Computed values

Pm$_{3}$Y$_{2}$S$_{4}$ in P$\bar{3}$m1; r2SCAN+rVV10; formation energy per atom -2.08 eV per atom
hexagonal WO$_{3}$ in P6/mmm; DFT-PBE; magnetization M 0.00 Bohr magnetons per atom
KAc$_{5}$Bi$_{4}$S$_{2}$ in P$\bar{3}$m1; mBJ; theoretical E$_{g}$^dir − E$_{g}$ (mBJ) 0.41 eV
La$_{2}$FeGe$_{6}$ in Amm2; DFT (r2SCAN); maximum local magnetic moment 2.20 μ_B; saturation magnetization 0.00 T; absolute spin polarisation at the Fermi level 0.0 %; energetic preference for ferromagnetism over the lowest-lying alternative ordering -19 meV per magnetic atom
Hf$_{3}$N$_{4}$ in Fd$\bar{3}$m; DFT (r2SCAN); ρ 10.63 g cm⁻³; energy relative to competing phases 18 meV per atom; cohesive energy 7.32 eV per atom [observed: Hf3N4 (cubic (c-Hf3N4), I-43d): density = 13.06 g/cm³]
NaVTeO$_{6}$ in R3; DFT (r2SCAN); magnetization M 0.00 Bohr magnetons per atom
CuMn$_{2}$O$_{4}$ in Imma; DFT (r2SCAN); theoretical minimum direct band gap 0.56 eV
LiFeO$_{2}$ in Pnnm; r2SCAN+U; formation energy per atom -1.87 eV per atom [observed: LiFeO2 (cubic, Fm-3m): formation enthalpy = -769 kJ/mol (298 K)]
LiPdCrF$_{6}$ in P4$_{2}$nm; r2SCAN+U; volume per atom 11.7 A^3/atom
CsCl-type PbSe; r2SCAN+rVV10; ρ 9.09 g cm⁻³; energy relative to competing phases 238 meV per atom; cohesive energy 3.33 eV per atom; DOS(E$_{F}$) 0.31 per eV per atom [observed: PbSe (Fm-3m): cohesive energy = 523 kJ/mol (heats of formation); PbSe (clausthalite, Fm-3m): density = 8.284 g/cm³ (single crystal)]
ThOsO$_{4}$F$_{4}$ in F$\bar{4}$3m; DFT (r2SCAN); electronic dielectric permittivity ε$_{el}$ (r2SCAN meta-GGA) 1.91
CrReF$_{6}$ in P$\bar{1}$; r2SCAN+U; volume per atom 13.6 A^3/atom
LiSrH$_{3}$ in P$\bar{3}$m1; DD-r2SCANH with spin-orbit coupling; offset of the lowest direct gap above the band gap computed with DD-r²SCANH 0.02 eV
PON in Cmmm, spin polarization neglected; DFT (r2SCAN); theoretical minimum direct band gap 3.64 eV
BaCo$_{2}$P$_{2}$ in I4/mmm; DFT (r2SCAN); formation energy per atom -0.86 eV per atom
AcICl$_{3}$ in P2$_{1}$; r2SCAN+rVV10; ρ 4.87 g cm⁻³; energy relative to competing phases 49 meV per atom; cohesive energy 4.17 eV per atom
Ba$_{3}$Zr$_{2}$S$_{7}$ in Cmcm; r2SCAN+rVV10; magnetization M 0.00 Bohr magnetons per atom
Rb$_{5}$OCl$_{3}$ in P4/mmm; DFT (r2SCAN); ρ 2.81 g cm⁻³; energy relative to competing phases 63 meV per atom; cohesive energy 2.95 eV per atom
La$_{2}$GeI$_{2}$ in P6$_{3}$/mmc; r2SCAN+rVV10; magnetization M 0.00 Bohr magnetons per atom
Li$_{2}$AlCrO$_{4}$ in R$\bar{3}$m; r2SCAN+U; spin-spiral stabilization energy relative to the most stable collinear configuration 1.9 meV per magnetic atom; magnitude of the spin-spiral wave vector q 422 ° per nm; real-space periodicity of the spiral magnetic order 9 Å; canting angle from collinear alignment of the spin spiral's closest spins that rotate relative to each other 60 °
NaCuSb in P6$_{3}$/mmc; DFT (r2SCAN); volume per atom 24.1 A^3/atom
PtAu in P63mc; DFT (r2SCAN); formation energy per atom 0.03 eV per atom
NaAs in P2$_{1}$2$_{1}$2$_{1}$; r2SCAN+rVV10; volume per atom 23.6 A^3/atom
Cs3InBr6 in P21/c; r2SCAN+rVV10; magnetization M 0.00 Bohr magnetons per atom
MnPt$_{2}$B in C2/m; DFT-PBE; ρ 14.22 g cm⁻³; energy relative to competing phases 134 meV per atom; cohesive energy 5.54 eV per atom; DOS(E$_{F}$) 0.37 per eV per atom
LaZnGa in P6$_{3}$mc; DFT-PBE; B$_{0}$ 61 GPa
Pb$_{2}$FeTaO$_{6}$ in R3; DFT (r2SCAN); formation energy per atom -2.02 eV per atom
YCuAl in P$\bar{6}$2m; DFT-PBE; ρ 5.16 g cm⁻³; energy relative to competing phases -60 meV per atom; cohesive energy 4.19 eV per atom; DOS(E$_{F}$) 0.66 per eV per atom
Bi$_{3}$Sb in Pnma; r2SCAN+D4; magnetization M 0.00 Bohr magnetons per atom
EuCO3 in R-3c; DFT (r2SCAN); formation energy per atom -2.34 eV per atom
Rb$_{2}$CrCl$_{4}$ in I4/mmm; r2SCAN+rVV10; formation energy per atom -1.94 eV per atom
LiZnBO$_{3}$ in P1; hybrid DFT (HSE06); theoretical E$_{g}$ 5.37 eV